Computed values

When the reaction OH* + MeSO3H → O3SMe* + H2O (MeSO3H = methanesulfonic acid) on a-SiO2 slab with 4.1 surface OH per nm² (1.45 nm² surface unit cell, gas-phase pressure of 10 Pa) is calculated with transition-state theory on HSE06-D3(BJ)//r2SCAN+rVV10 (remark: r2SCAN+rVV10 missed its lab check on sticking probabilities; one patch of a glass that a learned potential made; the slab has a lower form), the Arrhenius activation energy of the reaction from the adsorbed state at 250 °C is 0.68 eV, the log10 of the forward rate constant from the adsorbed state (s⁻¹) at 250 °C is 4.4, the common logarithm of the rate coefficient for the reverse process (per second) at 250 °C is 8.5 and the log10 of the reaction probability at 250 °C is -1.8.